## HfZrO4 in Cmmm, In on Zr's site
DD-RSH-CAM results
displacement of In from the lattice site in charge state +1: 0.20 Å